At the DD-PBE0 on HSE06 geometries level, the point defect Mn_Al in 2H-AlN (charge +1, spin 3/2, about Cs symmetry, nucleus: Al with 4 N at 1.87 to 1.94 Å, 3.11 Å from the atom with the most spin, mean of 2 alike) shows a quadrupole coupling eQVzz/h of ²⁷Al of 4.58 MHz and a net spin on the atom (in its Voronoi cell) of 0.007 electrons.